the reaction Rh(acac)(cod)* → Rh(cod)* + acac* on Rh(111) precovered with 10.2 Si per nm², 1.57 nm² cell, acac: acetylacetonate, cod: 1,5-cyclooctadiene by harmonic transition-state theory on r²SCAN+rVV10//rev-vdW-DF2 (remark: the same calculation in rev-vdW-DF2 missed its lab check on clean surfaces' barriers; only an estimate, as no saddle converged; the slab's lower magnetic state isn't used; may be too fast, as any rise to the separated fragments isn't counted) => common logarithm of the reaction probability per molecule striking the surface from the gas at 300 °C 0.0
the reaction O3* → O2* + O* on Ru(10-15) precovered with 2.2 tmm per nm², 1.35 nm² cell, tmm: trimethylenemethane by harmonic transition-state theory on rev-vdW-DF2 (remark: this method missed its lab check on clean surfaces' barriers; the layer has a lower arrangement that the search missed; the layer rearranges into a higher form than its reference, and a lower one may exist; the search may have missed a lower arrangement of the layer; the barrier may be far too high, as the top wasn't joined to the reactant; any barrier to entering the layer is left out; no saddle, as the path falls straight to the products; further bonds break past the saddle) => log10 of the reactive sticking probability at 300 °C, assuming no blocking by the layer 0.0
the reaction AlH3(N(CH3)3)* → AlH3* + N(CH3)3* on Mo(110) precovered with 5.3 Br per nm², 1.12 nm² cell by harmonic transition-state theory on r²SCAN+rVV10//rev-vdW-DF2 (remark: the same calculation in rev-vdW-DF2 missed its lab check on clean surfaces' barriers; the layer rearranges into a higher form than its reference, and a lower one may exist; only an estimate, as no saddle converged; may be too fast, as any rise to the separated fragments isn't counted) => log10 of the reactive sticking probability at 300 °C, assuming no blocking by the layer 0.0
reaction IrCp(CO)2* → Ir(cyclo[CCHCHCHCH])(CO)2* + H* on Ir(211) precovered with 7.7 O per nm², periodic surface cell of 1.82 square nanometres by harmonic transition-state theory on optB88-vdW//rev-vdW-DF2 (remark: the same calculation in rev-vdW-DF2 missed its lab check on clean surfaces' barriers; may be too fast, as any rise to the separated fragments isn't counted; further bonds break past the saddle) => log10 of the reactive sticking probability at 300 °C, assuming no blocking by the layer 0.0
Si2H6* → 2 SiH3* on Si-terminated tetragonal WSi2(112) with 8.0 Cl/nm² preadsorbed, periodic surface cell of 1.24 square nanometres by harmonic transition-state theory on r²SCAN+rVV10//rev-vdW-DF2 (remark: the same calculation in rev-vdW-DF2 missed its lab check on clean surfaces' barriers; the layer has a lower arrangement that the search missed; the surface itself rearranges; may include a further rebuilding of the surface; no saddle, and the path may rise further) => log10 of the reactive sticking probability at 300 °C, assuming no blocking by the layer -23.4
reaction AlH3(N(CH3)3)* → AlH2(N(CH3)3)* + H* on Al-terminated γ-TiAl(110) precovered with 8.8 CH3 per nm², periodic surface cell of 1.37 square nanometres by harmonic transition-state theory on r²SCAN+rVV10//rev-vdW-DF2 (remark: the same calculation in rev-vdW-DF2 missed its lab check on clean surfaces' barriers; the surface itself rearranges; counts from the reactant's rearranged layer; the search may have missed a lower arrangement of the layer; may include a further rebuilding of the surface; the layer is metastable; the slab's lower magnetic state isn't used; may be too fast, as any rise to the separated fragments isn't counted) => log10 of the reactive sticking probability at 300 °C, assuming no blocking by the layer 0.0
the reaction TiCpCl3* → TiCl3* + (Cp)* on Si-terminated C54-TiSi2(111) precovered with 7.3 CH3 per nm², 1.36 nm² cell by harmonic transition-state theory on r²SCAN+rVV10//rev-vdW-DF2 (remark: the same calculation in rev-vdW-DF2 missed its lab check on clean surfaces' barriers; the surface itself rearranges; counts from the reactant's rearranged layer; the top may be too high, as its layer is in a higher form than the reactant's; may include a further rebuilding of the surface; only an estimate, as no saddle converged; may be too fast, as any rise to the separated fragments isn't counted) => log10 of the reactive sticking probability at 300 °C, assuming no blocking by the layer -24.6
reaction HCl* → Cl* + H* on Si-terminated IrSi(011) (axes b < a < c) precovered with 5.1 OH per nm², periodic surface cell of 1.57 square nanometres by harmonic transition-state theory on rev-vdW-DF2 (remark: this method missed its lab check on clean surfaces' barriers; any barrier to entering the layer is left out) => log10 of the reactive sticking probability at 300 °C, assuming no blocking by the layer -0.2
reaction Ni(CH2CHCH2)(Cp)* → Ni(CH2CHCH2)* + (Cp)* on Ni/Si-terminated NiSi(111) precovered with 3.5 CH3 per nm², periodic surface cell of 1.16 square nanometres by harmonic transition-state theory on optB88-vdW//rev-vdW-DF2 (remark: the same calculation in rev-vdW-DF2 missed its lab check on clean surfaces' barriers; the barrier may be far too high, as the path may not begin at the reactant's lowest pose; the layer rearranges into a higher form than its reference, and a lower one may exist; may be too fast, as any rise to the separated fragments isn't counted) => log10 of the reactive sticking probability at 300 °C, assuming no blocking by the layer -1.4
elementary step SiH3CH3* → SiH2CH3* + H* on the Si termination of tetragonal MoSi2(112) at 12.1 nm⁻² O precoverage, periodic surface cell of 1.24 square nanometres by harmonic transition-state theory on RPBE//rev-vdW-DF2 (remark: the layer has a lower arrangement that the search missed; the surface itself rearranges; may include a further rebuilding of the surface) => log10 of the reactive sticking probability at 300 °C, assuming no blocking by the layer -15.6
dissociation of adsorbed MoI4 into adsorbed MoI3 and I on the Cl-covered, Si-terminated Mo3Si(110) surface (7.4 Cl nm⁻²), periodic surface cell of 1.35 square nanometres by harmonic transition-state theory on RPBE//rev-vdW-DF2 (remark: the layer rearranges into a higher form than its reference, and a lower one may exist; any barrier to entering the layer is left out; may be too fast, as any rise to the separated fragments isn't counted) => log10 of the reactive sticking probability at 300 °C, assuming no blocking by the layer -14.4
reaction PtF6* → PtF5* + F* on Si-terminated PtSi(011) (axes b < a < c) precovered with 5.1 F per nm², periodic surface cell of 1.58 square nanometres by harmonic transition-state theory on rev-vdW-DF2 (remark: this method missed its lab check on clean surfaces' barriers; the barrier may be too high, as the path starts above the reactants' lowest state; the surface itself rearranges; the layer rearranges into a higher form than its reference, and a lower one may exist; a lower path, on which other bonds change too, may exist; any barrier to entering the layer is left out; may be too fast, as any rise to the separated fragments isn't counted; further bonds break past the saddle) => log10 of the reactive sticking probability at 300 °C, assuming no blocking by the layer 0.0
reaction Si2H6* → SiH3SiH2* + H* on Si-terminated MnP-type RhSi(011) (axes b < a < c) precovered with 4.4 CH2CHCH2 per nm², periodic surface cell of 1.58 square nanometres by harmonic transition-state theory on r²SCAN+rVV10//rev-vdW-DF2 (remark: the same calculation in rev-vdW-DF2 missed its lab check on clean surfaces' barriers; the barrier may be too high, as the path starts above the reactants' lowest state; the layer rearranges into a higher form than its reference, and a lower one may exist; the saddle is mainly another motion than the bond's breaking) => log10 of the reactive sticking probability at 300 °C, assuming no blocking by the layer -10.9
dissociation of adsorbed Si3H8 into adsorbed SiH3SiH2SiH2 and H on the Cl-covered, Si-terminated TaSi2(10-12) surface (9.2 Cl nm⁻²), periodic surface cell of 1.53 square nanometres by harmonic transition-state theory on rev-vdW-DF2 (remark: this method missed its lab check on clean surfaces' barriers; the layer has a lower arrangement that the search missed; the surface itself rearranges; the layer rearranges into a higher form than its reference, and a lower one may exist; may include a further rebuilding of the surface; the layer is metastable; getting through the layer probably has a higher barrier) => log10 of the reactive sticking probability at 300 °C, assuming no blocking by the layer -10.5
reaction CoCp(CO)2* → Co(CO)2* + (Cp)* on Si-terminated CoSi2(111) precovered with 2.0 (Cp) per nm², periodic surface cell of 1.49 square nanometres by harmonic transition-state theory on optB88-vdW//rev-vdW-DF2 (remark: the same calculation in rev-vdW-DF2 missed its lab check on clean surfaces' barriers; the layer rearranges into a higher form than its reference, and a lower one may exist; the search may have missed a lower arrangement of the layer; any barrier to entering the layer is left out; DFT didn't follow the whole path; may be too fast, as any rise to the separated fragments isn't counted) => log10 of the reactive sticking probability at 300 °C, assuming no blocking by the layer -2.2
dissociation of adsorbed SiH2I2 into adsorbed SiH2I and I on the Cl-covered, Si-terminated NiSi2(111) surface (8.7 Cl nm⁻²), periodic surface cell of 1.15 square nanometres by harmonic transition-state theory on RPBE//rev-vdW-DF2 (remark: the barrier may be too high, as the path starts above the reactants' lowest state; the surface itself rearranges; the layer rearranges into a higher form than its reference, and a lower one may exist) => log10 of the reactive sticking probability at 300 °C, assuming no blocking by the layer -41.8
SiCl4* → SiCl3* + Cl* on Co/Si-terminated CoSi(100) with 3.4 preadsorbed CH2CHCH2 per nm², periodic surface cell of 1.17 square nanometres by harmonic transition-state theory on RPBE//rev-vdW-DF2 (remark: the layer rearranges into a higher form than its reference, and a lower one may exist; may be too fast, as any rise to the separated fragments isn't counted) => log10 of the reactive sticking probability at 300 °C, assuming no blocking by the layer -23.6
IrF6* → IrF5* + F* on Al/Ir-terminated IrAl(110) with 2.9 preadsorbed CH3CH(CH2)CH3 per nm², periodic surface cell of 1.02 square nanometres by harmonic transition-state theory on r²SCAN+rVV10//rev-vdW-DF2 (remark: the same calculation in rev-vdW-DF2 missed its lab check on clean surfaces' barriers; any barrier to entering the layer is left out; may be too fast, as any rise to the separated fragments isn't counted) => log10 of the reactive sticking probability at 300 °C, assuming no blocking by the layer 0.0
dissociation of adsorbed SiH3CH3 into SiH2CH3* and H* on the Ru/Si-terminated (110) surface of CsCl-type RuSi at an O precoverage of 13.4 nm⁻², periodic surface cell of 0.97 square nanometres by harmonic transition-state theory on RPBE//rev-vdW-DF2 (remark: the layer has a lower arrangement that the search missed; the surface itself rearranges; counts from the reactant's rearranged layer; the top may be too high, as its layer is in a higher form than the reactant's; may include a further rebuilding of the surface; the barrier may be too low, as DFT didn't follow the whole path) => log10 of the reactive sticking probability at 300 °C, assuming no blocking by the layer -23.1
elementary step SiH2Cl2* → SiH2Cl* + Cl* on the Cl-precovered (9.1 per nm²) Si-terminated NbSi2(10-12) surface, periodic surface cell of 1.53 square nanometres by harmonic transition-state theory on rev-vdW-DF2 (remark: this method missed its lab check on clean surfaces' barriers; the layer has a lower arrangement that the search missed; the surface itself rearranges; counts from the reactant's rearranged layer; the top may be too high, as its layer is in a higher form than the reactant's; the search may have missed a lower arrangement of the layer; may include a further rebuilding of the surface; any barrier to entering the layer is left out; only an estimate, as no saddle converged) => log10 of the reactive sticking probability at 300 °C, assuming no blocking by the layer -17.6
reaction Cu(hfac)(cod)* → Cu(cyclo[CCH2CH2CHCHCH2CH2CH])(hfac)* + H* on Al-terminated θ-CuAl2(001) precovered with 1.6 hfac per nm², 1.83 nm² cell, cod: 1,5-cyclooctadiene, hfac: hexafluoroacetylacetonate by harmonic transition-state theory on optB88-vdW//rev-vdW-DF2 (remark: the same calculation in rev-vdW-DF2 missed its lab check on clean surfaces' barriers; the barrier may be far too high, as the path may not begin at the reactant's lowest pose; the surface itself rearranges; the layer rearranges into a higher form than its reference, and a lower one may exist; may be too fast, as any rise to the separated fragments isn't counted) => log10 of the reactive sticking probability at 300 °C, assuming no blocking by the layer 0.0
reaction Ru(acac)3* → Ru(CH3C(O)CC(CH3)O)(acac)2* + H* on Al-terminated RuAl(100) precovered with 11.2 H per nm², 1.61 nm² cell, acac: acetylacetonate by harmonic transition-state theory on rev-vdW-DF2 (remark: this method missed its lab check on clean surfaces' barriers; the barrier may be far too high, as the path may not begin at the reactant's lowest pose; any barrier to entering the layer is left out; may be too fast, as any rise to the separated fragments isn't counted) => log10 of the reactive sticking probability at 300 °C, assuming no blocking by the layer 0.0